First-principles data

rMS-RPBEl run on Al5As3Se3 (space group Pm), neutral As vacancy (site 2 of 2), 33-atom cell, from the pure elements (remark: doubtful: it includes the strain energy of another functional's geometry) finished: formation energy = 4.05 eV
GGA-PBEsol run on Ru2CuAl3 (space group P4/mmm) finished: lowest optical-branch frequency at the BZ center (negative for an imaginary mode) = 118.1 cm⁻¹
GGA-PBEsol run on V4Ni3 (space group P6/mmm) finished: formation energy from the elements = -0.21 eV atom⁻¹
HSE run on Mo2Zn (space group P-3m1), (10-10) surface, 19.1 Å film finished: theoretical VBM–CBM gap = 0.00 eV